Mo₃CH₂ (Immm) by anisotropic Eliashberg theory in r2SCAN → superconducting temperature by anisotropic Eliashberg theory in r2SCAN 9.0 K
V₅TiC₆ (C2/m) by anisotropic Eliashberg theory in r2SCAN → superconducting temperature by anisotropic Eliashberg theory in r2SCAN 16.3 K
V₆SiAs (F4₁32) by anisotropic Eliashberg theory in r2SCAN → superconducting temperature by anisotropic Eliashberg theory in r2SCAN 16.3 K
Ti₇N₆ (R3̄) by anisotropic Eliashberg theory in r2SCAN → superconducting temperature by anisotropic Eliashberg theory in r2SCAN 0.6 K
Sc5O4 (P-3m1) by anisotropic Eliashberg theory in r2SCAN → superconducting temperature by anisotropic Eliashberg theory in r2SCAN 12.3 K
Ru₂YHoB₄ (Amm2) by anisotropic Eliashberg theory in r2SCAN → superconducting temperature by anisotropic Eliashberg theory in r2SCAN 14.2 K
AlGaZn (P3m1) by anisotropic Eliashberg theory in r2SCAN → superconducting temperature by anisotropic Eliashberg theory in r2SCAN 4.0 K
NiFeSi₄ (P4/mmm) by anisotropic Eliashberg theory in r2SCAN → superconducting temperature by anisotropic Eliashberg theory in r2SCAN 0.9 K
NbBeTe (Cmcm) by anisotropic Eliashberg theory in r2SCAN → superconducting temperature by anisotropic Eliashberg theory in r2SCAN 6.7 K
Pd₃Se₄ (C2/m) by anisotropic Eliashberg theory in r2SCAN → superconducting temperature by anisotropic Eliashberg theory in r2SCAN 0.7 K
Mo₃NbN (P4/nmm) by anisotropic Eliashberg theory in r2SCAN → superconducting temperature by anisotropic Eliashberg theory in r2SCAN 10.9 K
NbC (P63/mmc) by anisotropic Eliashberg theory in r2SCAN → superconducting temperature by anisotropic Eliashberg theory in r2SCAN 11.7 K [measured: NbC (rock salt (B1), Fm-3m): superconducting temperature = 10 K]